Simulation summary

C5N4 (R3c) (+1% biaxial strain in the (11-20) plane) was studied in r2SCAN+D3(BJ), where its median optical transition energy equals 8.573 eV.
tetragonal Hf1 O8 Zr3 (I-42m) ((100) in-plane biaxial strain of +1.5%, no out-of-plane cell relaxation) was studied in PBEsol, where its median optical transition energy equals 7.987 eV, its strain energy E_s equals 6.277 meV/atom and its half-trace of the in-plane stress tensor (compression negative) equals 6.312 GPa.
cubic Lu2 O7 Pb2 (Fd-3m) (cell parameters taken from Lu2Ru2O7) was studied in r2SCAN, where its median optical transition energy equals 8.644 eV.
Within r2SCAN+D3(BJ), monoclinic S5 Se1 Ti1 Zr2 (Cm) ((001) plane strained biaxially by -2.25%) is found to have a median optical transition energy of 3.113 eV, a strain energy E_s of 6.848 meV/atom and a half-trace of the in-plane stress tensor (compression negative) of -2.211 GPa.
Mg2Ta2O7 (C2/m) was studied in HSE06+BSE, where its median optical transition energy equals 9.015 eV.
cubic perovskite LaAlO3 was studied in HLE17, where its median optical transition energy equals 8.718 eV.
trigonal Ba1 O6 Sb1 V1 (P312) (cell parameters taken from BaTaSbO6) was studied in PBEsol, where its median optical transition energy equals 5.547 eV.
Within rev-vdW-DF2, orthorhombic Bi1 Cl4 Li2 S2 Sb1 (Amm2) is found to have a median optical transition energy of 4.860 eV.
Within AM05, hexagonal F3 Sb1 (P63/mmc) is found to have a median optical transition energy of 6.483 eV.
monoclinic Hf1 S3 Se3 Sn1 Zr1 (Cm) (cell parameters taken from HfZrTiS3Se3) was studied in rev-vdW-DF2, where its median optical transition energy equals 2.929 eV.
monoclinic Al1 La1 Se2 (Cm) was studied in PBEsol, where its median optical transition energy equals 2.373 eV.
Within TPSS, monoclinic Cu1 O8 S2 Sc1 (C2/m) is found to have a median optical transition energy of 10.21 eV.
Within r2SCAN, Mg2SiO4 (P-3m1) (-0.75% uniaxial strain along [1-100]) is found to have a median optical transition energy of 13.27 eV, a strain energy E_s of 0.345 meV/atom and a uniaxial stress (+ tensile, − compressive) of -1.162 GPa.
Within LAK, rhombohedral Ag1 Ca2 Cl6 Li1 (R3) is found to have a median optical transition energy of 9.909 eV.
trigonal O6 Te1 W1 (P-3) was studied in r2SCAN, where its median optical transition energy equals 5.215 eV and its energy difference ΔE with respect to the R-3 ordered configuration equals -0.626 meV/atom.
Within HSE06+BSE, monoclinic C4 Se6 (P21/c) is found to have a median optical transition energy of 4.592 eV.
monoclinic Ag1 La1 Pb1 Se3 (P21/m) (cell parameters taken from BaLaAgSe3) was studied in PBEsol, where its median optical transition energy equals 3.385 eV.
orthorhombic O2 Sr1 (Pnma) was studied in TASK, where its median optical transition energy equals 11.85 eV.
monoclinic Mg3 Nb2 O8 (C2/m) was studied in r2SCAN, where its median optical transition energy equals 8.707 eV.
Rb2In2As2O (C2/m) was studied in HSE06+BSE, where its median optical transition energy equals 3.711 eV.
Within mTASK, cubic Mg2Ge (+2% uniaxial deformation along [001]) is found to have a median optical transition energy of 4.369 eV.
Within r2SCAN, Mg2HgZnS4 (Cm) (+3% biaxial strain in the (010) plane, other dimensions held) is found to have a median optical transition energy of 6.298 eV, a strain energy E_s of 17.29 meV/atom and a half-trace of the in-plane stress tensor (compression negative) of 3.937 GPa.
Within PBEsol, MgZn7S7Se (P3m1) is found to have a median optical transition energy of 6.086 eV.
rock-salt MgTe (+0.5% uniaxial deformation along [001]) was studied in PBEsol, where its median optical transition energy equals 4.192 eV, its strain energy E_s equals 0.173 meV/atom and its uniaxial stress (+ tensile, − compressive) equals 0.439 GPa.
Within rev-vdW-DF2, GaCl3 (P-1) is found to have a median optical transition energy of 8.829 eV.
Within PBEsol, monoclinic Ba2BiTaO6 (uniaxial strain ∥ [001]: +1.5%, transverse dimensions constant) is found to have a median optical transition energy of 6.179 eV, a strain energy E_s of 2.274 meV/atom and a uniaxial stress (+ tensile, − compressive) of 3.450 GPa.
2H-WTe2 (4 GPa) was studied in LAK, where its median optical transition energy equals 3.769 eV.